Calculated properties

monoclinic As2CoHf4Ni (Pm) by r2SCAN meta-GGA (remark: metallic, and in good metals electrons carry most of the heat) → ratio of bulk to shear moduli (K/G) 1.71, longitudinal wave speed c_L 4.83 km s⁻¹, v_t 2.77 km s⁻¹, mean sound velocity v_m 3.08 km s⁻¹, θ_Debye 356 K, minimum lattice thermal conductivity κ_min 0.87 W m⁻¹ K⁻¹